Crystal & Case & Functional & Remark & Result \\
\hline
defect complex of an oxygen vacancy and an added sulfur atom near the a-HfO$_2$/a-InGaZnO$_4$ heterointerface & depth in a-HfO$_2$ = 0.0 Å, relative to interface 1 & HSE06 & one site in one model; the passivant doesn't stay bonded at the defect; this method missed its lab check & Fermi contact coupling of 33S at the atom carrying the most spin, charge state +5 21.7 MHz \\
complex of sulfur with a Si dangling bond (back-bonded to 2 Si + 1 O) in the near-interface region of HfO$_2$ on Si(001) & 0.5 Å inside the Si from interface 1, where its top (001) surface meets HfO$_2$ & HSE06 & one site in one model; the passivant also bonds to other atoms; this method missed its lab check & Fermi contact coupling of 33S at the atom carrying the most spin, charge state 0 21.9 MHz \\